Calculated properties

Q: What does r2SCAN+rVV10 give for the reaction SiH4 → SiH3* + H* on H/Ge(100)-(2×1) at one H per dimer atom (simulation cell cross-section 1.28 nm²)?
A: The length of the new Si-Ge bond in the product is 2.38 angstrom and the length of the new H-Ge bond in the product is 1.53 angstrom.